formula, symmetry, case, theory, result
Zr2N2O, #11, +3% biaxial strain in the (001) plane, DFT-PBE, unit cell dimension a 4.452 Å; length of lattice vector b 3.582 Å; lattice constant c 8.604 Å; density 5.608 g/cm3; mean nearest-neighbor separation 2.119 Å; shortest center-to-vertex distance in the Zr coordination polyhedron 2.050 Å
Ca2H3PO6, #189, -, DFT-r2SCAN, unit cell dimension a 6.497 Å; lattice constant c 3.417 Å; density 2.793 g/cm3; mean nearest-neighbor separation 1.397 Å; shortest center-to-vertex distance in the P coordination polyhedron 1.475 Å; longest center-to-vertex distance in the P coordination polyhedron 1.475 Å
Hg2STe, #160, -, DFT-PBEsol, unit cell dimension a 4.384 Å; lattice constant c 21.59 Å; density 7.775 g/cm3; mean nearest-neighbor separation 2.615 Å
TaNbN2, #150, -1.5% uniaxial strain along [1-100], DFT-PBEsol, unit cell dimension a 5.135 Å; lattice constant c 5.803 Å; density 11.23 g/cm3; mean nearest-neighbor separation 2.067 Å; shortest center-to-vertex distance in the Nb coordination polyhedron 2.031 Å; longest center-to-vertex distance in the Nb coordination polyhedron 2.161 Å
WMoSe2Te2, #187, -, r²SCAN+D3(BJ), unit cell dimension a 3.408 Å; lattice constant c 13.62 Å; density 8.394 g/cm3; mean nearest-neighbor separation 2.626 Å
Pb3HfZr2O9, Cmmm, -, DFT-PBEsol, unit cell dimension a 5.849 Å; length of lattice vector b 17.60 Å; lattice constant c 4.114 Å; density 8.834 g/cm3; mean nearest-neighbor separation 2.191 Å
Al2PAs, R3m, -, DFT-PBEsol, unit cell dimension a 3.941 Å; lattice constant c 19.32 Å; density 3.064 g/cm3; mean nearest-neighbor separation 2.393 Å
Ag2CuSn, #25, -, DFT-PBE, unit cell dimension a 4.718 Å; length of lattice vector b 5.987 Å; lattice constant c 5.074 Å; density 9.222 g/cm3; mean nearest-neighbor separation 2.876 Å; shortest center-to-vertex distance in the Ag coordination polyhedron 2.856 Å